According to r²SCAN, the (001) surface of C49 HfSi2 in Cmcm (9.1 Å film) has a workfunction of 4.39 eV. Measurements on HfSi2 (Cmcm) find a work function of 4.51 eV (298 K).